Compound & Theory & Surface grafting energy [eV per site] \\
\hline
F-terminated diamond (111) under +1% strain & DFT (PBEsol) & 1.24 \\
mixed H/Sb-terminated Si(111) (H:Sb = 2:1) & DFT (PBEsol) & -0.271 \\